Simulation summary

At the ωB97X-D3(BJ) level, gaseous Y(MeCp)⁺ (doublet, cation of: (methylcyclopentadienyl)yttrium) shows a shortest Y-C distance (center to ligand) of 2.509 Å and a longest Y-C distance (center to ligand) of 2.528 Å. At the PBE0-D3(BJ) level, gaseous YCp2Br shows a shortest Y-C distance (centre to ligand) of 2.607 Å, a longest Y-C distance (centre to ligand) of 2.616 Å, a Y-Br distance (centre to ligand) of 2.660 Å, an intrinsic atomic orbital charge on the central Y of 1.21 e and a Bader charge on the central Y of 1.97 e. According to ωB97X-D3(BJ), gaseous Y(EtCp) (name: (ethylcyclopentadienyl)yttrium) (remark: a ground state's spin is unsure) has a shortest Y-C distance (center to ligand) of 2.598 Å and a longest Y-C distance (center to ligand) of 2.607 Å.